Calculated properties

r2SCAN+U+rVV10 run on Co₁₆MoO₃₇Te₇ in P1 finished: D_calc = 5.64 g/cm3, energy above the convex hull of competing phases = 26 meV/atom
r²SCAN run on Cu₂Ni₁₃V₃ in Cmmm (remark: the magnetic order is undecided) finished: maximum on-site magnetic moment = 0.56 Bohr magnetons, spontaneous magnetization = 0.10 T, absolute DOS spin polarization at E_F = 20 %, energy advantage of parallel spin alignment over the best alternative arrangement = 0.0 meV per magnetic atom
band alignment in G0W0 (on r2SCAN's bands) run on Ga₃InO₆(010) in Cm finished: IP (G0W0) = 8.58 eV, E_vac − E_CBM (G0W0, most stable face) = 4.67 eV
r2SCAN+rVV10 run on HgTbCsSe₃ in Cmcm finished: shear modulus of elasticity = 18 GPa, modulus of elasticity = 45 GPa
r²SCAN run on Au₇NiCa₄(102) in Pm, no spin finished: E_surf = 0.89 J/m^2
r²SCAN run on Cd₁₈Zr₃₆N₁₉ in P3m1 finished: volume per atom = 17.4 Å^3/atom
r2SCAN+rVV10 run on MgCdSiS4 in I-4, (110) surface finished: ionisation energy = 6.94 eV
r²SCAN run on AgRu₁₅Ti₁₆ in Fm3̄m finished: volume per atom = 14.6 Å^3/atom
r²SCAN run on RuLaGe in Pnma finished: incompressibility = 105 GPa
r2SCAN+rVV10 run on BaSrSi2N4 in Pbca finished: shear modulus of elasticity = 74 GPa, modulus of elasticity = 190 GPa
r²SCAN run on RuPt in R-3m finished: D_calc = 17.09 g/cm3, energy above the convex hull of competing phases = 135 meV/atom, E_coh per atom = 5.89 eV per atom, density of states at the Fermi level = 1.26 per eV per atom
r2SCAN+rVV10 run on Bi₂SnMg(110) in I4̄2d finished: E_surf = 0.49 J/m^2